{"formula": "H4MnO2BrCl", "sg": "Cm", "xc": "HSEsol", "remark": "not the ground state; doubtful: it includes the strain energy of another functional's geometry", "energy of mixing from H4MnO2Cl2 and H4MnO2Br2 in the C2/m structure [meV/atom]": 2.942}